First-principles data

At the PET-OMat-S+D3(BJ) (machine-learned potential) level, a Ga_Al[0] center (next to 2 As and 2 P) in GaAl4P2As3 (I-4m2, tetragonal) (supercell size: 50 atoms, reference: pure elements) shows a formation energy E_f of 0.30 eV.
At the MS2 level, a 2D slab of Hf4ZrSe10 (C2/m, monoclinic) (1L) shows an ionization potential (IP) of 5.82 eV.
At the DFT-HSE06 level, a Ge_Si center in ZrSiO4 (zirconium orthosilicate) (I41/amd, tetragonal) (1 out of 6) shows a ΔE_sub of 3.93 eV.
According to DFT-r2SCAN, a (11-20) slab of MgBeZnTe3 (P3m1, trigonal) (6.4 Å slab) has a surface energy γ of 0.33 J m-2.
According to HSE03, a (10-10) slab of CoGa2Al6 (P-62m, hexagonal) (11.8 Å slab) has an electronic DOS in a window of about ±0.2 eV centered on the Fermi energy of 0.344 states/eV per atom.
At the rev-vdW-DF2 level, the (101) surface of Hf2PdH2 (I4/mmm) (12.2 Å film) shows a vacuum work function of 3.94 eV.
According to BEEF-vdW, a (11-20) slab of Ti3AgS6 (R-3, rhombohedral) (11.7 Å slab) (remark: doubtful: it includes the strain energy of another functional's geometry) has a surface energy γ of 0.45 J m-2.
At the PBEsol+DMFT level, Ti2Ag (I4/mmm) shows a largest lasting magnetic moment of any d shell in the paramagnetic regime of 0.110 μB, a largest instantaneous d-shell magnetic moment of 1.679 μB and a ratio of the quasiparticle effective mass to the band mass of 1.184.
At the r²SCAN+rVV10 level, BaCaB4F16 (C2/m, monoclinic) (remark: doubtful) shows a hole effective mass (harmonic mean over directions) of 4.556 mₑ.
According to DFT-r2SCAN, a La_W center in WAlO4 (Cmmm, orthorhombic) (1 out of 4) has an a of 6.805 Å, a lattice constant b of 6.427 Å, a unit-cell edge length c of 3.269 Å, an average of the 6 shortest interatomic distances from the doping site of 2.502 Å and a ΔV_atom/V_atom of 17.42 %.
At the DFT-r2SCAN level, a Pd_Pt center (next to 4 Pt and 8 W) in WPt (Amm2, orthorhombic) (1 out of 18) shows an electronic DOS in a window of about ±0.4 eV centered on the Fermi energy of 0.556 states/eV per atom.
According to DFT-HSE06, a Pt_Co[0] center in TiCoPtAl (R3m, rhombohedral) (32 atoms per supercell) (remark: doubtful) has a total magnetization of the cell of 0.499 μB and a maximum spin magnetic moment on a single atom of 1.825 μB.
According to DFT-r2SCAN, a (010) slab of YPd6Zn5 (Cmmm, orthorhombic) (6.2 Å slab) has a surface energy γ of 1.46 J m-2.
According to DFT-HSE06, a (100) slab of Nb3Rh7 (C2/m, monoclinic) (20.6 Å slab) (remark: doubtful: it includes the strain energy of another functional's geometry) has a surface energy γ of 2.51 J m-2.
According to DFT-r2SCAN, a Li_Zn center in AuCu2Zn (P4/mmm, tetragonal) (1 out of 8) has a ΔE_sub of -0.33 eV.
At the DFT (LDA) level, a sheet of LiH2N (C2/c) (3 layers) shows a CBM depth below vacuum of 1.96 eV.